Simulation summary

the reaction Al(iPr-amd)I* → AlI* + iPr-amd* on Al-terminated NiAl(100), iPr-amd: N,N'-diisopropylacetamidinate by r2SCAN+rVV10//rev-vdW-DF2 (remark: this method puts whole depositions too far uphill) => reaction energy with each species adsorbed separately -0.37 eV
Si-terminated CoSi2(111)/Ru(0001) coincidence interface containing interstitial F, Γ = 1/0.86 atoms/nm², 7:13 interface supercell, twisted by 5.2°, Ru lattice strained 2% and 2% by PBEsol (remark: the same calculation in r2SCAN missed its lab check; an idealized interface, with no sites tried inside the Ru; the conductor would break within itself first) => Rice-Wang strengthening energy per solute atom (positive = strengthening, negative = embrittling), solute remaining on the CoSi2 surface -2.72 eV
amorphous In-Ga-Zn oxide (In:Ga:Zn = 1:4:1), In atom (bonded to 6 O; 2.77 Å from the defect) at an O vacancy with one H 2.6 Å away (charge -1; as H on metal; the missing O was bonded to 1 In and 2 Ga; the metals nearest to the vacant site are Ga at 1.4 Å, In at 1.9 Å, Ga at 2.1 Å, Zn at 3.1 Å and Ga at 3.4 Å) by LAK on r2SCAN geometries (remark: such values missed their lab check, which had only other elements; a learned potential made the glass; metals trap two of the electrons, and in HSE06 such forms are almost never as stable as charge +1) => quadrupole coupling constant C_Q of ¹¹⁵In 168 MHz
wurtzite GaN (No. 186), Ta interstitial defect (Ta_i), net magnetization 0 μB (q = +5), 1 μB (q = +4) by HSE06 (remark: the same atoms are lower as another defect; an unsure charge correction; such energies were too low in their lab check) => vertical PL energy, conduction band electron captured by the defect at q = +5 1.76 eV, vertical photoionization energy for hole emission from charge state +5 1.45 eV
amorphous gallium zinc oxide with an atomic Ga:Zn ratio of 5:1, O atom (bonded to 3 Ga; 3.39 Å from the defect) at interstitial H (charge +1; as a hydroxyl; nearest metals Ga at 2.4 Å, Zn at 2.5 Å, Ga at 3.0 Å, Ga at 3.1 Å and Ga at 3.2 Å) by r2SCAN (remark: not checked against measurements; a learned potential made the glass; without the cell's charged background, about 0.2 eV higher per unit of positive charge; with the core hole its sign may differ) => initial-state contribution to the O 1s binding energy shift from the average over O atoms in the defect-free film 0.15 eV, initial-state oxygen 1s core-electron binding energy minus that of the same atom without the defect 0.11 eV
Mo vacancy in C11b-MoSi2(112) (Si termination), most stable rearrangement of the surface atoms found with 1×1 periodicity by PBEsol + transition-state theory with r2SCAN vibrations (remark: the same calculation in r2SCAN missed its lab check on pure metals' adatoms; its lowest form is Si vacancy plus Mo vacancy plus Si adatom; a lower path may exist; a lower form of the defect may exist; may depend on the cell's size; this form of the face wouldn't be stable in equilibrium; may not be converged with the cell's size) => lg(δD) for surface mass transport, δD in cm³/s, T = 100 °C, across [11-1], stoichiometric crystal -85.0, lg(δD) for surface mass transport, δD in cm³/s, T = 300 °C, across [11-1], stoichiometric crystal -57.8, lg(δD) for surface mass transport, δD in cm³/s, T = 400 °C, across [11-1], stoichiometric crystal -50.3
hydroxylated α-Al2O3(0001) slab bearing 15.3 bridging OH per square nanometer of surface, band of the bend of OH bonded to two Al (the 3rd highest in wavenumber of 7 such; one mode per cell) at the reacting site before the step O-H* + (O)2MoF4* → (O)3MoF3* + HF (earlier: MoF6 binds at O-H and loses F as HF, then the grafted group loses F as HF to another O-H), slab model with a cell area of 1.4 nm² by PBEsol (remark: not checked against measurements; rough, from few k-points) => total in-plane IR intensity per cell (both components added) 120 km/mol
bare monoclinic HfO2(001), C atom (bonded to 2 H and C, and to O of the surface) of intact adsorbed C2H4, coverage 0.95 per nm² by r2SCAN+rVV10 (remark: the surface is metastable, as it has a lower form; a bond of the surface opens) => shortest C–H bond length 1.09 Å, maximum bond distance r_max(C–H) 1.10 Å, C-C bond distance 1.52 Å, d(C–O_surf) 1.46 Å, perpendicular height above the outermost heavy atom of the adsorbate-free substrate 1.2 Å
monoclinic O2Zr, complex formed by Nb at the Zr position and Ga at the Zr position (NbZr–GaZr), charge +1, spin 1/2, about C1 symmetry, nucleus: Ga with 6 O at 1.91 to 2.15 Å, part of the defect, 2.15 Å from the atom with the most spin by HSE06 (remark: a lower, rearranged state exists; the isotropic part lacks core polarization) => A_iso(⁶⁹Ga) -43.1 MHz, dipolar hyperfine coupling T(⁶⁹Ga) (A∥ = A_iso + 2T) -0.74 MHz
β-Ga2O3, complex formed by an O vacancy and Be at the Ga position (VO–BeGa), -1 charge state, on the oxygen site coordinated by 3 Ga at 1.84 to 1.94 Å and the gallium site coordinated by 6 O at 1.94 to 2.07 Å by r2SCAN (remark: such values missed their lab check) => ΔEB(O 1s) relative to the perfect crystal (initial state, mean of 2 atoms 1.9 Å from the defect centre) -0.30 eV, ΔEB(O 1s) relative to the perfect crystal (initial state, mean of 2 atoms 2.5 Å from the defect centre) -0.99 eV, initial-state O 1s core-level shift ΔEB with respect to the perfect crystal for the atom at 2.7 Å from the defect centre -0.40 eV, ΔEB(O 1s) relative to the perfect crystal (initial state, mean of 2 atoms 3.1 Å from the defect centre) -0.39 eV, initial-state O 1s core-level shift ΔEB with respect to the perfect crystal for the atom at 3.3 Å from the defect centre -0.24 eV, ΔEB(O 1s) relative to the perfect crystal (initial state, mean of 2 atoms 3.7 Å from the defect centre) -0.59 eV
fluorinated wurtzite ZnO(10-10), with 11.9 F per nm², ligand transfer F* + SiHCl3 → Cl* + SiHFCl2, which hands Cl to a top Zn atom (originally bonded to 4 F and 1 O), 1.34 nm² cell by ωB97M-V//r2SCAN+rVV10 (remark: not checked against measurements; the by-product is still bonded; the surface is metastable, as it has a lower form) => reaction energy to the adsorbed products, referenced to the separated reactants, excluding desorption -0.31 eV
the gas-phase dissociation MoCl(NMe2)⁺ → MoCl + NMe2⁺ (rearranged) by ωB97M-V//ωB97X-D3(BJ) (remark: not checked against measurements) => dissociation energy (T = 0 K) 1.77 eV
Al2Au (No. 225), self-supporting film (orientation (110), thickness 0.42 nm), conduction along [001] at 300 K, 2 atomic planes thick by PBEsol on rescaled r2SCAN geometries (remark: not checked against measurements) => ballistic electrical conductance per unit transverse length 3.70 G₀/nm, ballistic conductance per unit cross-sectional area 0.676 ×10¹⁵ S/m², ballistic G/A as a fraction of the bulk value 0.911, conductivity relative to bulk at the same constant relaxation time 0.766
Co_W substitutional defect at the (114) symmetric [1-10]-tilt grain boundary in C11b WSi2, solute on the W site 2.5 Å away from the interface plane, boundary area of 0.82 nm² per solute atom by r2SCAN (remark: not checked against measurements) => energy change on moving the solute from a substitutional site in bulk WSi2 to the segregation site -0.48 eV
WSe2 in the monolayer limit, one impact of a neutral 25 eV Xe atom, incident along the normal, aimed at a point 0.1 Å from the highest W atom, on a line that passes 1.84 Å from Se at the top and 1.87 Å from Se at the top, slab at 0 K by r2SCAN molecular dynamics (remark: not checked against measurements; one trajectory, not a mean) => kinetic energy retained by the reflected xenon 3.95 eV, percentage of initial kinetic energy retained by the reflected xenon 15.8 %, angle of emergence of the backscattered Xe from the normal 5 deg, total scattering angle of reflected Xe with respect to the incident beam direction 175 deg
a-InGaZnO4 terminated by OH at an areal density of 6.9 nm⁻², band of the bend of OH bonded to Ga (the lower in wavenumber of 2 such; one mode per cell) at the reacting site before the step O-H* + HfCl4 → O-HfCl3* + HCl, slab model with a cell area of 1.2 nm² by rev-vdW-DF2 (remark: not checked against measurements; one small patch, and a learned potential made the glass) => IR intensity per cell with the field normal to the surface 6.5 km/mol